We ran r²SCAN on Ga5VTi6 (001) [P2/m] (remark: on (001), with the saddle 0.42 eV below the gas) and found that its barrier to splitting gaseous H2O in r2SCAN is 0.00 eV.
We ran r²SCAN on Be (10-10) [P63/mmc] (remark: on (10−10)) and found that its barrier to splitting gaseous H2O in r2SCAN is 0.17 eV, its barrier to splitting adsorbed H2O in r2SCAN is 0.70 eV and its transition-state energy for splitting H2O in r2SCAN is 0.174 eV.
We ran r²SCAN on Ir2Fe (013) [Immm] (remark: on (013), O next to Fe, H to Ir) and found that its barrier to splitting gaseous H2O in r2SCAN is 0.11 eV, its barrier to splitting adsorbed H2O in r2SCAN is 0.71 eV, its transition-state energy for splitting H2O in r2SCAN is 0.11 eV and its energy of H2O's fragments side by side in r2SCAN is -0.81 eV.
We ran r²SCAN on Pr3Li4Ge4 (121) [Immm] (remark: on (121), with the saddle 0.72 eV below the gas) and found that its barrier to splitting gaseous H2O in r2SCAN is 0.00 eV.